Computed values

PBEsol on r2SCAN+rVV10 geometries predicts that a free-standing (111) film of 5 cation layers cut from polar orthorhombic (Pca21) HfO2 (polar axis c, 1×2 cell, with 3 × (OH⁻ added on the positive face and H⁺ added on the negative face) per 90 Å² cell) (remark: not checked against measurements; includes the effect of the field from its faces' net charge) has an excess energy per surface area (mean of both faces, relative to the crystal and free H2O at 0 K) of 0.911 J/m², an energy relative to the bulk monoclinic (P21/c) phase and free H2O at 0 K of 315.5 meV per cation and an energy change from the bare film (per pair of charges put on the faces, taking up H2O, negative if favorable) of -1.909 eV. r2SCAN on r2SCAN+rVV10 geometries gives a free-standing (111) slab of nonpolar orthorhombic (Pbcn) ZrO2 with 3 cation layers (indexed on a 5.0 × 5.6 × 5.2 Å cell, bare) (remark: not checked against measurements; the Pbcn crystal isn't quite a minimum; the film left that phase as it relaxed, and what it became depends on the search) an excess energy per surface area (mean of both faces, relative to the crystal) of 1.175 J/m², an energy relative to the bulk monoclinic (P21/c) phase of 714.9 meV per cation and a magnitude of the difference between its faces' vacuum levels of 0.00 eV. LDA on r2SCAN+rVV10 geometries predicts that a substrate-free Hf0.5Zr0.5O2 film with a thickness of 4 cation layers, cut parallel to the (001) plane of the polar Pca21 crystal (polar axis c, Hf and Zr in alternate planes, bare, faces named by its polarization as cut) (remark: not checked against measurements; the film left that phase as it relaxed, and what it became depends on the search) has an excess energy per surface area (mean of both faces, relative to the crystal) of 1.763 J/m², an energy relative to the bulk monoclinic (P21/c) phase of 771.5 meV per cation and a vacuum level at the polarization's positive face minus that at its negative face of 0.00 eV.